Calculations on the band of the Mo-Cl stretch of Cl bonded to Mo (one mode per cell) at the reacting site before the step O-H* + (O)2MoCl3* → (O)3MoCl2* + HCl (earlier: MoCl5 binds at O-H and loses Cl as HCl, then the grafted group loses Cl as HCl to another O-H) on amorphous SiO$_{2}$ surface with 4.1 OH groups per nm² (supercell cross-section 1.5 nm²) with PBEsol (remark: such values missed their lab check in r2SCAN+rVV10; one small patch, and a learned potential made the glass; less sure, as it couples to atoms that were held) yield a harmonic wavenumber of 423 cm-1.